{"formula": "N dangling bond (backed by two Si) near the interface of SiO2 on Si3N4 (model 2)", "case": "2.9 Å into the a-Si3N4 from interface 2", "xc": "HISS", "remark": "one site in one model; shallow levels aren't counted", "stable charge state at the VBM of amorphous Si3N4 [e]": 0.00, "charge state of lowest formation energy at the conduction band minimum of amorphous Si3N4 [e]": -1}